Simulation summary

LaCu2O4 (lanthanum copper oxide) (C2/m, monoclinic) / DFT-r2SCAN / formation energy -1.81 eV per atom
SrN2 (I4/mmm) / DFT-r2SCAN / formation energy -0.65 eV per atom